DFT results

[r²SCAN ΔSCF] amorphous InGaZnO_x (In/Ga/Zn molar ratio 2/1/3), Zn atom (neighbours O at 1.88, 1.89 and 1.91 Å; nearest metal Ga at 3.20 Å; 2.55 Å from the defect) at an O vacancy (charge +2; the missing O was bonded to 1 Ga and 3 Zn; nearest metals Zn at 2.3 Å, Zn at 2.4 Å, Zn at 2.6 Å, Ga at 3.0 Å and Zn at 3.4 Å) (remark: not checked against measurements; a learned potential made the glass; without the cell's charged background, about 0.2 eV higher per unit of positive charge): zinc 2p core-level binding energy minus its mean value in the film without defects = 0.75 eV
[r²SCAN+rVV10 on rev-vdW-DF2 geometries] bare Cu(110), ordered monolayer of the carboxylic acid C11H5F17O2 (R-COOH → RCOO* + ½ H2, R = 1H,1H,2H,2H-perfluorodecyl), 2.79 molecules per nm², 1 per cell (remark: not checked against measurements): Φ_bare = 4.56 eV
[r²SCAN on r²SCAN+rVV10 geometries] β-Si3N4(10-10) with 4.5 NH2 and 4.5 NH per nm², O atom (bonded to N and Si of the surface) of adsorbed atomic O, coverage 0.76 per nm² (remark: at best metastable, as a reacted form is lower; a bond of the surface opens): ground-state partial charge on O from Bader analysis = -1.01 e
[B3LYP-D4/C-PCM] first intermediate in the aqueous cleavage of the Si-Si bond of SiF3-Si(GeH3)3 (a cluster model of SiGe) by OH⁻, 3 further explicit waters, etchant at 1 mol/L, associative path; at this point: adduct: length of the Si–Si bond to the leaving group = 2.351 Å, Si–O bond distance (new bond) = 1.673 Å, ∠(new ligand–central atom–leaving group) = 122 deg
[RPBE//rev-vdW-DF2] the reaction Sc(Me-amd)Cp2* → Sc(cyclo[CCHCHCHCH])(Me-amd)(Cp)* + H* on Sc/Si-terminated ScSi(010) (axes c < a < b), Me-amd: N,N'-dimethylacetamidinate (remark: this method puts whole depositions too far uphill; an adsorbate's ring lies on the surface, and has nearly left its metal): reaction energy relative to isolated adsorbed species, without coadsorbate interactions = -0.32 eV
[ωB97X-D3(BJ)] first-order saddle point on the gas-phase protolysis pathway from GeH3OH + H2O to GeH2(OH)2 + H2, on the S = 0 spin surface: imaginary-mode wavenumber (magnitude) = 1299 cm-1, Ge···H separation in the additional bonding contact between the reactants = 2.00 Å, Mayer bond order (MBO) of the additional Ge–H bond linking the reactants = 0.15, Σq_Hirshfeld (atoms of reactant 1) = -0.04 e
[optB88-vdW on rev-vdW-DF2 geometries] bare Ta(110), ordered monolayer of the phosphonic acid C8H19O3P (R-PO(OH)2 → RPO3* + H2, R = octyl), 3.72 molecules per nm², 2 per cell (remark: not checked against measurements; noisy by about 0.05 eV): Φ_bare = 4.99 eV
[PBEsol on HSE06 geometries] zinc-blende Si0.5Ge0.5 [F-43m, #216], complex formed by Sn on the Ge site and a Si vacancy, an ordered alloy, charge +1, spin 1/2, about Cs symmetry, nucleus: Ge with 3 Si at 2.40 to 2.43 Å, with the most spin (remark: sensitive to the k-mesh): local spin population from Voronoi analysis = 0.191 electrons